Calculated properties

When a Si dangling bond (backed by two Si and one Ge, a model of the Pb1 centre) with added S near the interface of SiO2 layer on Si0.75Ge0.25(001) strained to match silicon in-plane (at a depth of 1.0 Å in the Si0.75Ge0.25 from interface 1) is calculated with DFT (r2SCAN) (remark: one site in one model; a lower structure may be missing; the passivant also bonds to other atoms; its rebonding leaves an atom further out short of a bond; its depth differs with its charge; the same calculation in HSE06 missed its lab check), the transition level above valence band of Si0.75Ge0.25 (0/-1) is 0.56 eV.
We ran TASK on a near-interface Si vacancy in a pseudomorphic Si0.75Ge0.25/Si(001) heterostructure (at a depth of 3.4 Å in the Si0.75Ge0.25 from interface 1) (remark: one site in one model; a metastable level in HSE06; a nearby site is lower; a lower state of another sort isn't counted; the same calculation in HSE06 missed its lab check) and found that its transition level above valence band of Si0.75Ge0.25 (0/-1) is 0.53 eV.
When B at the Si site with added H near the interface of a HfO2/SiO2 bilayer on Si0.75Ge0.25(001) strained to match Si (interface 1 (upper (001) face of Si0.75Ge0.25 under SiO2), 7.3 Å into Si0.75Ge0.25) is calculated with HISS (remark: one site in one model; one charge is only metastable; the same calculation in HSE06 missed its lab check), the transition level above valence band of Si0.75Ge0.25 (0/-1) is 1.45 eV.